Calculated properties

* trigonal SnV2S5Te (P3m1), +1.5% (0001) biaxial strain: r2SCAN+D3(BJ) density of electronic states g(E) within roughly 0.2 eV on either side of the Fermi level 0.182 states/eV per atom, spin polarisation in the vicinity of the Fermi level 72.83 %, maximum site-projected spin moment 1.318 μB, energy difference ΔE with respect to the unstrained lattice 5.438 meV/atom, mean in-plane stress σ∥ (positive = tensile) 2.685 GPa
* monoclinic CuSb (P21/m), under 8 GPa: optB88-vdW density of electronic states g(E) within roughly 0.2 eV on either side of the Fermi level 0.381 states/eV per atom, mean Fermi velocity ⟨vF⟩ 10.11 10⁵ m/s
* orthorhombic MnFe5CoNi (Immm), +1.5% (001) biaxial strain: r2SCAN density of electronic states g(E) within roughly 0.2 eV on either side of the Fermi level 0.575 states/eV per atom, spin polarisation in the vicinity of the Fermi level -42.45 %, maximum site-projected spin moment 2.810 μB
* monoclinic MoSn2S2Se4 (C2/m): HSE06 density of electronic states g(E) within roughly 0.2 eV on either side of the Fermi level 0.033 states/eV per atom, maximum site-projected spin moment 1.792 μB
* tetragonal V2Al (I4/mmm), in the unit cell of Nb2Al: LDA density of electronic states g(E) within roughly 0.2 eV on either side of the Fermi level 1.291 states/eV per atom, mean Fermi velocity ⟨vF⟩ 2.089 10⁵ m/s
* orthorhombic AlAg (Pmma): PBEsol density of electronic states g(E) within roughly 0.2 eV on either side of the Fermi level 0.186 states/eV per atom
* W2MoCo3 (Pmm2): rev-vdW-DF2 density of electronic states g(E) within roughly 0.2 eV on either side of the Fermi level 1.164 states/eV per atom
* orthorhombic TaCo2B4 (Immm): r2SCAN density of electronic states g(E) within roughly 0.2 eV on either side of the Fermi level 0.246 states/eV per atom, arithmetic mean of the Voigt and Reuss shear moduli 213.8 GPa, Young's modulus (Voigt–Reuss–Hill average) 522.4 GPa, Poisson's ratio νH in the Hill approximation 0.222, longitudinal wave velocity of the polycrystalline aggregate 7.842 km s⁻¹, transverse elastic wave velocity in the polycrystal 4.689 km s⁻¹